crystal, symmetry, theory, result
Ca₂Ge₄Pd₃Rh, P4̄m2, r²SCAN, colour CIELAB (L*) 83; colour CIELAB (a*) -2; colour CIELAB (b*) 12; colour CIELAB (C*) 13
Cl₈Cu₂NaZr, P1̄, r2SCAN+U+rVV10, site moments (Cu) 0.33 μB
Ag₅Ge₂O₆, P3̄1m, r²SCAN, states at the Fermi level 0.13 per eV per atom
BaSr2AgCl8, P-1, HSE, calculated band gap 1.60 eV